DFT results

HSE06+SOC run on tr3-CaSi2 finished: intrinsic carrier conc. (T = 300 K) = 4.8e+20 cm⁻³, intrinsic carrier conc. (T = 600 K) = 5.1e+20 cm⁻³, intrinsic carrier conc. (T = 900 K) = 5.6e+20 cm⁻³
r²SCAN+SOC run on RbYTe2 (space group P6_3/mmc) finished: intrinsic carrier conc. (T = 600 K) = 1e+14 cm⁻³